Calculations on ordered Ga₀.₅Al₀.₅As (010) (space group No. 26) (t_film = 20.8 Å) with GGA-PBEsol yield an E_surf of 0.71 J/m2. Calculations on indium replacing aluminum in AlAsGaN (space group No. 160) (1-in-7 replacement) with WC (remark: doubtful: it includes the strain energy of another functional's geometry) yield a substitutional energy of 0.72 eV.